Computed values

ZnO, silver–nitrogen defect pair (AgZn–NO), charge +2, spin 1, about Cs symmetry, nucleus: Zn with 3 O at 1.91 to 1.93 Å and 1 N at 2.05 Å, 2.05 Å from the atom with the most spin | r²SCAN on HSE06 geometries | ⁶⁷Zn quadrupolar coupling constant CQ: 35.1 MHz | spin-up minus spin-down electron count in the atom's Voronoi cell: 0.049 electrons
monoclinic Ga2O3, iron–zinc defect pair (FeGa–ZnGa), charge 0, spin 2, on the Ga site with 4 O at a mean 1.84 Å and the Ga site with 6 O at a mean 2.00 Å, about C1 symmetry, nucleus: Zn with 4 O at 1.90 to 2.03 Å, part of the defect, 3.37 Å from the atom with the most spin | r²SCAN on HSE06 geometries | ⁶⁷Zn quadrupolar coupling constant CQ: 22.8 MHz | spin-up minus spin-down electron count in the atom's Voronoi cell: 0.007 electrons
rutile SnO2 (P42/mnm), Zn on Sn's site, charge -1, spin 1/2, about Cs symmetry, nucleus: Zn with 6 O at 2.01 to 2.28 Å, part of the defect, 2.28 Å from the atom with the most spin | DD-PBE0 on HSE06 geometries | ⁶⁷Zn quadrupolar coupling constant CQ: 10.4 MHz | spin-up minus spin-down electron count in the atom's Voronoi cell: -0.003 electrons
sapphire (Al2O3), yttrium–zinc defect pair (YAl–ZnAl), charge 0, spin 1/2, about C1 symmetry, nucleus: Zn with 5 O at 1.90 to 2.24 Å, part of the defect, 2.42 Å from the atom with the most spin | HSE06 | ⁶⁷Zn quadrupolar coupling constant CQ: 23.5 MHz | η_EFG: 0.28 | spin-up minus spin-down electron count in the atom's Voronoi cell: 0.013 electrons | integrated s spin density inside the atomic PAW sphere: -0.004 electrons | integrated p spin density inside the atomic PAW sphere: -0.006 electrons | integrated d spin density inside the atomic PAW sphere: 0.022 electrons
bixbyite In2O3, zinc–zirconium defect pair (ZnIn–ZrIn), charge +1, spin 1/2, on the In site with 6 O at a mean 2.19 Å and the In site with 6 O at a mean 2.19 Å, about C1 symmetry, nucleus: Zn with 5 O at 2.05 to 2.18 Å, part of the defect, 2.67 Å from the atom with the most spin | PBEsol on HSE06 geometries | ⁶⁷Zn quadrupolar coupling constant CQ: -15.1 MHz | spin-up minus spin-down electron count in the atom's Voronoi cell: 0.015 electrons